Simulation summary

compound, symmetry, case, theory, remark, result
ScAsSe3, No. 176, carriers: electrons, HSE06, -, smallest HSE06 direct gap between the first and second conduction bands near the band edge (up to 5 eV) 0.01 eV; limited conduction-band DOS effective mass from HSE06 1.10 m_0
(0001)-oriented Bi8Ba7O24 surface, No. 155, -, r²SCAN+rVV10, perhaps lowered by a distortion, surface energy γ 0.83 J m-2
zirconium boride, No. 141, -, r²SCAN, -, magnetization M 0.00 μ_B/atom
RuAgO4, No. 88, -, r²SCAN, -, volume 12.9 Å^3/atom
ordered Ga0.5Al0.5Te, No. 160, temperature: 300, Boltzmann equation in r²SCAN+rVV10, -, "direction-averaged lattice contribution to the thermal conductivity at room temperature from Boltzmann transport theory at the r2SCAN level 12.90 W/mK; 300 K lattice thermal conductivity (LTC) in the lowest-κ direction from r2SCAN Boltzmann transport calculations 1.55 W/mK; ratio of largest to smallest principal lattice thermal conductivity at room temperature from the phonon Boltzmann equation at the r²SCAN level 11.98; mean relative phonon linewidth at room temperature (BTE, r2SCAN) 0.83 %; off-diagonal share of the lattice thermal conductivity at room temperature from r2SCAN Boltzmann transport 0.15 %"
In4ZnRu7Nb4, No. 215, temperature: 300, "Boltzmann equation in PET-MAD, on a structure that the potential relaxed and DFT didn't", -, "fractional four-phonon scattering rate Γ4/Γ_tot of heat-carrying phonons at room temperature from the Boltzmann transport equation (BTE) using an ML interatomic potential 4.2 %; phonon mean free path at 50% cumulative lattice thermal conductivity at room temperature (BTE, machine-learning potential) 29.7 nm; BTE-calculated a-axis lattice thermal conductivity κL at room temperature using a machine learning potential (MLP) 5.91 W/mK; MLIP-based phonon thermal conductivity in the b direction at room temperature from Boltzmann transport theory 5.91 W/mK; lattice thermal conductivity κL in the c direction at room temperature from the phonon BTE with a machine learning interatomic potential 5.91 W/mK"
W24HfO50, No. 143, -, r²SCAN, -, formation energy from the elements -2.15 eV per atom
ordered Cd0.5Zn0.5Se, No. 122, temperature: 300, r²SCAN+rVV10, -, phonon thermal conductivity along the c axis at room temperature from r2SCAN Boltzmann transport calculations 5.21 W/mK